hybrid DFT (HSE06) gives a neutral Ba interstitial in BaLa4 (I4/mmm) (25-atom cell, La-rich) (remark: doubtful: it includes the strain energy of another functional's geometry) an E_f of 1.53 eV.
HSE12s gives Fe₃Pt₆MnNi₂ (No. 12) (remark: not the ground state) a V/N of 14.7 Å3/atom.
DFT (LDA) gives Ga_Si (site 3 of 5) in VCoNi₃Si₇ (No. 38) (1-in-14 replacement) a near-Fermi-level density of states (DOS, window half-width ≈ 0.4 eV) of 0.329 states/eV per atom.
TM gives Se_Te in LaBiTe (No. 129) (1-in-8 replacement) (remark: doubtful: it includes the strain energy of another functional's geometry) a substitution energy of -0.51 eV.
DFT-PBEsol gives Sc_Zr in Mg₂ZrTiN₄ (No. 10) (1-in-4 replacement) a substitution energy of 0.97 eV.
hybrid DFT (HSE06) predicts that Cl substituting for F in α-AlF3 (R-3c) (1 in 24) (remark: doubtful: two programs disagree under PBEsol) has a volumetric strain based on volume per atom of 2.983 %.
DFT-PBEsol predicts that Sb_Se in Zn₃Se₂Te (No. 44) (1-in-10 replacement) has a substitution energy of 2.24 eV.
DFT (LDA) gives ScMnGe (No. 129) a near-Fermi-level density of states (DOS, window half-width ≈ 0.4 eV) of 0.874 states/eV per atom, a spin polarization near the Fermi level of -4.76 % and a largest atomic spin magnetic moment of 1.945 μ_B.
DFT-PBEsol predicts that Pd₂Ni₂Zn₃ (No. 166) has a near-Fermi-level density of states (DOS, window half-width ≈ 0.2 eV) of 0.512 states/eV per atom, an arithmetic mean of the Voigt and Reuss shear moduli of 40.53 GPa, a Young's modulus E in the Hill approximation of 112.8 GPa, a stiffness matrix element C11 of 284.7 GPa, a stiffness matrix element C12 of 133.6 GPa and a stiffness matrix element C13 of 109.0 GPa.
HSE12s gives the (101) surface of Ti4NbGe3 (I4/mcm) (11.3 Å film) (remark: doubtful: it includes the strain energy of another functional's geometry) a surface energy per unit area of 1.94 J/m².
MS0 gives As_N (6-fold site) in SrHf₃N₄ (No. 194) (1-in-24 replacement) (remark: doubtful: it includes the strain energy of another functional's geometry) a substitution energy of 4.20 eV.
r²SCAN+SOC gives the (001) surface plane of MgZrSb (No. 139) (d_slab = 14.7 Å) a near-Fermi-level density of states (DOS, window half-width ≈ 0.2 eV) of 0.502 states/eV per atom.